Q: What does HSE give for SrCuAgGeS3Se (space group P1) (remark: doubtful: this method may have relaxed the cell to another structure than the given one)?
A: The calculated minimum direct energy gap is 2.087 eV.